The initial uptake of SiH4 with no inhibitor on Cl/Si(100)-(2×1) (1 Cl per dimer atom) vs a-SiO2 (OH density 4.1 nm⁻²) (precursor gas at 10 Pa) was studied in transition-state theory on optB88-vdW//r²SCAN+rVV10 (no better than guessing on published processes) (remark: r2SCAN+rVV10 missed its lab check on sticking probabilities; first steps on ideal surfaces, not a film's selectivity; one patch of a glass that a learned potential made; the limits are for a further step that takes 1 s or no time; the slab has a lower form; this approach missed its lab check on selectivity), where its lower bound on log10 of the ratio of the uptake rate on Cl-terminated Si to that on SiO2 at 400 °C equals -9.7, its lower bound on log10 of the ratio of the uptake rate on Cl-terminated Si to that on SiO2 at 500 °C equals -10.2, its lower bound on log10 of the ratio of the uptake rate on Cl-terminated Si to that on SiO2 at 600 °C equals -10.5, its upper limit of log10 selectivity (ratio of uptake rates) for Cl-terminated Si over SiO2 at 400 °C equals -2.0, its upper limit of log10 selectivity (ratio of uptake rates) for Cl-terminated Si over SiO2 at 500 °C equals -1.6 and its upper limit of log10 selectivity (ratio of uptake rates) for Cl-terminated Si over SiO2 at 600 °C equals -1.3.